Simulation summary

Crystal	Case	Theory	Remark	Result
vanadium at the coincidence-lattice interface of molybdenum (110) with the oxygen-terminated (0001) face of α-quartz SiO$_{2}$	Γ = 1/1.19 atoms/nm², 17:6 interface supercell, twisted by 4.7°, SiO$_{2}$ lattice strained -0.9% and -4.3%	r2SCAN	not checked against measurements; an idealized interface, with no sites tried inside the SiO2; the partner has distorted; the conductor would break within itself first; the fracture surfaces are metastable; the bare oxygen-rich face may have a lower form	surface segregation energy E$_{seg}$^surf relative to substitution in bulk Mo, solute on the Mo fracture surface (negative if bound) -0.07 eV
a single Pt adatom at an A step (with a square microfacet) of Zr(0001)	-	RPBE	the same calculation in r2SCAN+rVV10 missed its lab check on barriers; the program warned about an electronic state; the slab's magnetism may be an artefact	E$_{d}$ on the upper terrace (hop mechanism) 0.324 eV; edge-diffusion activation barrier at the lower step edge (hop mechanism) 0.528 eV; downhill hopping barrier across the step, from the upper edge 1.078 eV; ΔE$_{ES}$ for the hopping mechanism, E$_{TS}$(descent) − E$_{TS}$(terrace) 0.875 eV; step-edge exchange barrier for downward transport, referenced to the adatom at the upper edge 0.502 eV; Schwoebel barrier for exchange at the step edge (descent saddle less terrace saddle) 0.299 eV